Simulation summary

Formula, Space group, Method, Cell volume per atom [Å³ per atom]
YLuTi2N2O4, C2, r²SCAN+D3(BJ)-ATM, 11.3